According to hybrid DFT (HSE06), Mo incorporated on the In sublattice adjacent to Si incorporated on the In sublattice in bixbyite In2O3 [Ia-3] (charge +2, spin 1, on the In site with 6 O at a mean 2.19 Å and the In site with 6 O at a mean 2.19 Å, about C1 symmetry, nucleus: In with 6 O at 2.13 to 2.29 Å, 3.34 Å from the atom with the most spin) (remark: the isotropic part lacks core polarization) has a smallest-magnitude principal value of the ¹¹⁵In hyperfine tensor of 113 MHz, an intermediate-magnitude principal value of the ¹¹⁵In hyperfine tensor of 113 MHz and a principal ¹¹⁵In hyperfine coupling constant of largest magnitude of 120 MHz.